Simulation summary

hydroxylated α-cristobalite SiO2(101) (4.9 OH/nm², single silanols), etch step (*O)3Si(SH) + HF(g) + H2O(g) → (*O)3SiF + H2O(g) + H2S(g) (HF replacing SH, with H2O as the proton's relay), 1.63 nm² surface cell
functional: HSE06-D3(BJ)//r2SCAN+rVV10 with a CCSD(T) cluster correction
remark: r2SCAN+rVV10 missed its lab check on barriers
E_a (from the adsorbed state): 1.51 eV

(0001) surface of β-Si3N4 terminated by NH2 (6.0 nm⁻²) and NH (6.0 nm⁻²), etch step (*N)2(*NH)Si(CH3) + HF(g) + H2O(g) → (*N)2(*NH)SiF + CH4(g) + H2O(g) (HF replacing CH3, with H2O as the proton's relay), 1.50 nm² surface cell
functional: RPBE//r2SCAN+rVV10
remark: r2SCAN+rVV10 missed its lab check on barriers; a proton is already shared or passed in the adsorbed state
E_a (from the adsorbed state): 2.12 eV

Si(001)-(2×1):H surface, apart from the reacting sites, reaction SiCl4(g) → SiCl3* + Cl* (dissociative adsorption) at neighbouring atoms of two dimers in one row (bare Si and bare Si), 2.36 nm² surface cell
functional: RPBE//r2SCAN+rVV10
remark: r2SCAN+rVV10 missed its lab check on barriers
E_a from the adsorbed state: 0.54 eV
transition state energy with respect to the isolated reactants: 0.81 eV
reverse activation barrier, largest minimum-to-saddle rise: 2.61 eV
ΔE‡_overall, largest rise from any state to a subsequent one: 0.81 eV